DFT results

When BaCaZn2Sn2 [#164] is calculated with DFT-r2SCAN (remark: doubtful: it relaxed to a cell whose proportions differ from the given one's by over 8%), the E_f is -0.61 eV/atom.
When BaZn2AgGe [#107] is calculated with DFT-PBEsol, the E_f is -0.32 eV/atom.
When Cd2HgZnS4 [Amm2] is calculated with PET-OMAD-S (machine-learned potential), the E_f is -0.55 eV/atom.
We ran mBEEF on MoF3 [#167] (remark: not the ground state) and found that its E_f is -2.54 eV/atom.
We ran DFT-PBEsol on MgCdHg2S4 [#156] and found that its E_f is -0.61 eV/atom.
We ran DFT-HSE06 on HfNbN2 [#164] (remark: doubtful: it includes the strain energy of another functional's geometry) and found that its E_f is -1.47 eV/atom.
We ran DFT-r2SCAN on Cs2HgF5 [#123] and found that its E_f is -2.17 eV/atom.
When In2GaN2As [#156] is calculated with DFT-PBEsol, the E_f is 0.10 eV/atom.
We ran mBEEF on TaNbMoNi [F-43m] and found that its E_f is -0.07 eV/atom.
When Nb6MoRh [#65] is calculated with r²SCAN+SOC, the E_f is -0.19 eV/atom.
When CdSn3Se4 [#123] is calculated with PET-OMat-S (machine-learned potential), the E_f is -0.44 eV/atom.
We ran DFT-r2SCAN on InAlPSb [#6] and found that its E_f is -0.34 eV/atom.
When CsAlTe2 [#5] is calculated with DFT-r2SCAN (remark: doubtful), the E_f is -0.99 eV/atom.
We ran DFT-r2SCAN on LiNaO [#129] and found that its E_f is -1.42 eV/atom.
We ran MS1 on Mg2Sc6O [Fm-3m] and found that its E_f is -0.66 eV/atom.
We ran RPA@r²SCAN on Hf2N2Se [P-3m1] and found that its E_f is -1.76 eV/atom.
We ran SevenNet-0 (machine-learned potential) on Cr2NiAu3Pd2 [#69] and found that its E_f is 0.03 eV/atom.
When ZnCoB [P4/nmm] is calculated with DFT-HSE06 (remark: doubtful: it includes the strain energy of another functional's geometry), the E_f is 0.12 eV/atom.
When Zr2CO [Pmma] is calculated with BEEF-vdW, the E_f is -1.73 eV/atom.
We ran PET-OMat-S (machine-learned potential) on RuCo2Ag [P3m1] and found that its E_f is 0.30 eV/atom.
We ran PET-OMat-S (machine-learned potential) on YCr2Ga2C [#123] and found that its E_f is -0.34 eV/atom.
When CaNiZn [#74] is calculated with DFT-r2SCAN, the E_f is -0.19 eV/atom.
When Ta2W3 [R-3m] is calculated with PET-OMAD-S (machine-learned potential), the E_f is -0.07 eV/atom.
When SnIn4Se7 [P-3m1] is calculated with r²SCAN+rVV10, the E_f is -0.62 eV/atom.